Calculations on RhSrKH6 (F-43m, No. 216) with PET-OMAD-S (machine-learned potential) yield a bulk modulus of 34 GPa.